{"compound": "reaction SiH3SiH2* → SiH3* + SiH2* on Mo/Si-terminated tetragonal MoSi2(110)", "method": "optB88-vdW//rev-vdW-DF2", "remark": "the same calculation in rev-vdW-DF2 missed its lab check; an adsorbate has partly split", "activation energy from the adsorbed reactant [eV]": 0.48}
{"compound": "amorphous InGaO_x (In/Ga = 3/1)", "system": "O atom (bonded to 3 In and 1 Ga; 2.98 Å from the defect) at an O vacancy (charge 0; the missing O was bonded to 3 In; nearest metals In at 1.8 Å, In at 2.2 Å, In at 2.3 Å, In at 2.8 Å and Ga at 3.8 Å)", "method": "HSE06 on r2SCAN geometries", "remark": "such values missed their lab check; a learned potential made the glass", "¹⁷O C_Q [MHz]": 2.54}
{"compound": "alpha-Al2O3", "space_group": "R-3c", "system": "interstitial Ru, net spin 1 μB at charge +3 and 0 μB at charge +2, in a metastable form at charge +3", "method": "r2SCAN", "remark": "such values missed their lab check", "PL band width W(0 K) for electron capture by the +3 state [eV]": 0.73}
{"compound": "a Ge dangling bond (backed by two Si and one Ge) near the interface of SiO2 on relaxed Si0.5Ge0.5(001)", "system": "0.9 Å into the Si0.5Ge0.5 from interface 1, total charge 0, reaction: Ge• + H2O → Ge-OH + H", "method": "r2SCAN", "remark": "one path at one site in one model; the released atom ends up bonded, not free; the products have a lower arrangement; not checked against measurements", "ΔE_FS vs. DB⁰ + H2O(g) [eV]": 0.34}